Simulation summary

Compound, Symmetry, Method, Remark, Excess enthalpy over a mechanical mixture of Cm Si3C2 and Cm Ge3C2 [meV/atom]
Si5GeC4, Cm, PBEsol, doubtful: it includes the strain energy of another functional's geometry, 70.55